Computed values

Cr3N (space group #149), neutral Cr vacancy, 24-site supercell | DFT (PBEsol) | density of states within about 0.4 eV of the Fermi energy: 0.984 states/eV per atom
GaSiSr (space group #109), Ba substitutional on Sr, site fraction 1/10 | HSE06 hybrid DFT | density of states within about 0.4 eV of the Fermi energy: 0.329 states/eV per atom